Simulation summary

When rhombohedral CoNi2Cu2 (space group R-3m) (-0.5% biaxial strain in the (10-10) plane) is calculated with DFT-PBEsol, the theoretical E_gap is 0.00 eV.

We ran DFT-PBEsol on InAlN2 (space group P3m1) (-0.5% uniaxial strain along [0001]) and found that its theoretical E_gap is 0.97 eV. Measurements on Al0.5In0.5N (alloy, wurtzite, P63mc) find an optical gap of 2.56 eV (film, sputtered on sapphire, degenerate n-type 10^20-10^21 cm-3, Burstein-Moss shifted).

We ran DFT-PBEsol on ZrGe2SiO8 (space group Imm2) and found that its theoretical E_gap is 2.19 eV.

When a two-dimensional (2D) nanosheet of ZrTiSe4 (-1% biaxial strain in its plane) is calculated with DFT-PBEsol, the theoretical E_gap is 0.00 eV.